Computed values

Calculations on monoclinic Li$_{3}$Mg$_{2}$SbS$_{6}$ in C2/m, monoclinic with HSE06 yield a theoretical bandgap energy of 1.85 eV. Calculations on cubic LiGdPdSn in F$\bar{4}$3m, cubic with HSE06 yield a theoretical direct band gap of 1.07 eV and a theoretical band gap with SOC of 0.44 eV. Calculations on Ca2ScTaN4 in P2/m with r²SCAN yield a slope of E$_{g}$ versus pressure of -9.0 meV/GPa, a theoretical ∂E$_{g}$/∂(ln V) of 1.63 eV, a theoretical rate of change of the minimum vertical gap with the natural logarithm of volume of 1.63 eV and a bulk modulus under hydrostatic loading of 182 GPa. Calculations on tetragonal La$_{6}$FeBr$_{10}$ in P4$_{1}$, tetragonal with HSE06 yield a theoretical bandgap energy of 1.24 eV. With r²SCAN, we obtain for rhombohedral Ca$_{3}$LaZn$_{8}$ in R3m, rhombohedral a La 5d electron count per atom (filled states) of 3.4, a lanthanum 5d band centre (filled states only, Fermi level at zero) of -1.71 eV, a La 4f electron count per atom (filled states) of 0.2, a lanthanum 4f band centre (filled states only, Fermi level at zero) of -0.97 eV, a Zn 3d electron count per atom (filled states) of 10 and a zinc 3d band centre (filled states only, Fermi level at zero) of -7.26 eV. With r²SCAN+rVV10, we obtain for triclinic C$_{18}$H$_{15}$Cl$_{3}$CoN$_{2}$ in P$\bar{1}$, triclinic a theoretical bandgap energy of 1.49 eV. Calculations on Cs3RuCl6 in C2/m with r²SCAN+rVV10 yield a closest Ru–Cl contact distance of 2.37 Å and a closest Cs–Cl contact distance of 3.25 Å. With r²SCAN, we obtain for hexagonal Ti$_{6}$AlGe in P$\bar{6}$m2, hexagonal an absorption cross section per unit volume of a small sphere in water from 400 to 700 nm of 14 μm²/μm³ and an absorption cross section per unit volume of a small sphere in water from 700 to 1350 nm of 4.9 μm²/μm³. With r²SCAN, we obtain for orthorhombic BaAuSeF in Cmme, orthorhombic a G of 18.3 GPa, a Young modulus of 48.9 GPa, a Poisson's ratio ν of 0.34, a mass density of 7.59 g/cm^3, a bulk modulus under hydrostatic loading of 49.3 GPa and an elastic anisotropy (universal index) of 1.6. Calculations on hexagonal LiMgCd$_{6}$ in P$\bar{6}$m2, hexagonal with r²SCAN yield an absorption cross section per unit volume of a small sphere in water from 400 to 700 nm of 6.6 μm²/μm³ and an absorption cross section per unit volume of a small sphere in water from 700 to 1350 nm of 1.8 μm²/μm³. With r²SCAN, we obtain for Zr3NiPdAuZn3 in P-6 a hyperbolic bandwidth of 0.00 eV and an interband ε$_{2}$ averaged over 800–2500 nm of 33. Calculations on tetragonal Mg$_{3}$TiPt$_{12}$ in P4/mmm, tetragonal with r²SCAN yield an imaginary dielectric function ε$_{2}$ (interband only) at 3 eV of 16 and an imaginary dielectric function ε$_{2}$ (interband only) at 5 eV of 4.8.